DFT results

InGa3P3Sb (space group Pm) (+6.75% shear strain between [010] and [100]) was studied in HSE06, where its min. optical phonon freq. at Γ (imag. as negative) equals 51.52 1/cm. Within PBEsol, Ga4 In1 P5 (space group R3m) (lattice parameters set to InGa₄As₅ values) is found to have a theoretical direct band gap of 0.413 eV. Ag1 Au2 In2 Sn3 (space group P4̄m2) was studied in r²SCAN, where its electronic DOS in a window of about ±0.2 eV centered on the Fermi energy equals 0.389 states/eV per atom. Within optB88-vdW, Se1 Sn3 Te2 (space group R32) is found to have a min. optical phonon freq. at Γ (imag. as negative) of -96.82 1/cm. F1 S1 Sc1 (space group Pnma) was studied in HSE06, where its mean atomic volume equals 16.2 A^3/atom. Within HSE06, Ba1 Be2 P2 (space group I4/mmm) (remark: doubtful: it includes the strain energy of another functional's geometry) is found to have a heat of formation of -0.83 eV per atom. Ta2V2CN (space group P-3m1) was studied in r²SCAN, where its bulk resistivity at room temperature equals 24.0 μΩ-cm. Within MACE-MPA-0 (machine-learned potential), Ge1 Sn1 Y2 (space group Pm) is found to have a mean atomic volume of 25.4 A^3/atom.